First-principles data

Calculations on one impact of a neutral 50 eV Ar atom on Si(100)-2×1 fully covered by H-Si-Si-H dimers (incident along the normal, on a line that passes 1.92 Å from Si 1.2 Å below the top and 0.14 Å from Si 2.5 Å below the top, slab at 0 K, depths below the host's highest atom, negative above it) with r2SCAN molecular dynamics (remark: one trajectory, not a mean) yield a kinetic energy of the slab (at 27 fs) of 4.69 eV, a kinetic energy of the slab (at 28.2 fs) of 9.73 eV, a kinetic energy of the slab (at 122.5 fs) of 3.93 eV, a kinetic energy of the slab (at 247.9 fs) of 4.00 eV, a kinetic energy of the slab (at 373.3 fs) of 3.29 eV and a kinetic energy of the slab (at 498.7 fs) of 2.88 eV.